DFT-r2SCAN run on MnSnO(PO4) (P-1), Mössbauer hyperfine parameters of 119Sn finished: isomer shift against CaSnO3 or SnO2 (Sn) = 1.11 mm/s, quadrupole splitting (Sn) = 1.64 mm/s, field gradient Vzz (Sn) = -18.4 ×10²¹ V/m², field gradient's asymmetry (Sn) = 0.70
r²SCAN+rVV10 run on Sr2SnBi4 (I4/mmm), 119Sn Mössbauer spectrum finished: isomer shift against CaSnO3 or SnO2 (Sn) = 2.83 mm/s, quadrupole splitting (Sn) = -1.44 mm/s, field gradient Vzz (Sn) = 17.4 ×10²¹ V/m², field gradient's asymmetry (Sn) = 0.00
r²SCAN+rVV10 run on Sr2Ag4SnSb3 (P-4m2), Mössbauer hyperfine parameters of 119Sn finished: isomer shift against CaSnO3 or SnO2 (Sn) = 2.49 mm/s, quadrupole splitting (Sn) = 1.93 mm/s, field gradient Vzz (Sn) = -23.3 ×10²¹ V/m², field gradient's asymmetry (Sn) = 0.00
DFT-r2SCAN run on Ta4SnGeC2 (P-6m2), Mössbauer hyperfine parameters of 119Sn finished: isomer shift against CaSnO3 or SnO2 (Sn) = 1.89 mm/s, quadrupole splitting (Sn) = 1.80 mm/s, field gradient Vzz (Sn) = -21.8 ×10²¹ V/m², field gradient's asymmetry (Sn) = 0.00
DFT-r2SCAN run on BaPdSn2Ge (I4mm), 119Sn Mössbauer spectrum finished: isomer shift against CaSnO3 or SnO2 (Sn) = 2.25 mm/s, quadrupole splitting (Sn) = -1.49 mm/s, field gradient Vzz (Sn) = 17.4 ×10²¹ V/m², field gradient's asymmetry (Sn) = 0.43
DFT-r2SCAN run on Ti2AuSn (I4/mmm), Mössbauer hyperfine parameters of 119Sn finished: isomer shift against CaSnO3 or SnO2 (Sn) = 1.58 mm/s, quadrupole splitting (Sn) = 1.39 mm/s, field gradient Vzz (Sn) = -16.8 ×10²¹ V/m², field gradient's asymmetry (Sn) = 0.00
DFT-r2SCAN run on BaIn2Sn2 (I4/mmm), 119Sn Mössbauer spectrum finished: isomer shift against CaSnO3 or SnO2 (Sn) = 2.44 mm/s, quadrupole splitting (Sn) = 1.27 mm/s, field gradient Vzz (Sn) = -15.3 ×10²¹ V/m², field gradient's asymmetry (Sn) = 0.00
DFT-r2SCAN run on Pd2AgSn (Fm-3m), Mössbauer hyperfine parameters of 119Sn finished: isomer shift against CaSnO3 or SnO2 (Sn) = 1.52 mm/s, quadrupole splitting (Sn) = 0.00 mm/s
DFT-r2SCAN run on Mg2Ru2SnGe (P4mm), Mössbauer hyperfine parameters of 119Sn finished: isomer shift against CaSnO3 or SnO2 (Sn) = 1.67 mm/s, quadrupole splitting (Sn) = 0.71 mm/s, field gradient Vzz (Sn) = -8.58 ×10²¹ V/m², field gradient's asymmetry (Sn) = 0.00
DFT-r2SCAN run on Mg2Ni3Sn3 (P6_3/mcm), Mössbauer hyperfine parameters of 119Sn finished: isomer shift against CaSnO3 or SnO2 (Sn) = 1.96 mm/s, quadrupole splitting (Sn) = -1.60 mm/s, field gradient Vzz (Sn) = 17.4 ×10²¹ V/m², field gradient's asymmetry (Sn) = 0.84
DFT-r2SCAN run on Ca3RhSn (Fmmm), 119Sn Mössbauer spectrum finished: isomer shift against CaSnO3 or SnO2 (Sn) = 1.95 mm/s, quadrupole splitting (Sn) = -0.49 mm/s, field gradient Vzz (Sn) = 5.77 ×10²¹ V/m², field gradient's asymmetry (Sn) = 0.36
r²SCAN+rVV10 run on TlYSn2Br8 (P2/m), Mössbauer hyperfine parameters of 119Sn finished: isomer shift against CaSnO3 or SnO2 (Sn) = 4.19 mm/s, quadrupole splitting (Sn) = 0.34 mm/s, field gradient Vzz (Sn) = -3.99 ×10²¹ V/m², field gradient's asymmetry (Sn) = 0.40